Calculated properties

crystal & case & method & remark & transition-state energy relative to the isolated neutral passivated site and gas-phase NH$_{3}$ [eV] \\
\hline
a Si dangling bond (backed by three O) near the interface of SiO2 on Si0.75Ge0.25(110) strained to Si & 4.3 Å into the amorphous SiO2 from interface 2, total charge 0, reaction: Si-H + NH3 → Si-NH2 + H2 & RPBE & one path at one site in one model; an end point may not be fully relaxed; may include a change elsewhere in the stack; more than one step, with one saddle converged; not checked against measurements & 2.27 \\
near-interface Si dangling bond with three O neighbours in SiO$_{2}$/Si(001) (model 3) & 3.6 Å into the amorphous SiO2 from interface 2, total charge 0, reaction: Si-H + NH3 → Si-NH2 + H2 & HISS & one path at one site in one model; an end point may not be fully relaxed; not checked against measurements & 1.72 \\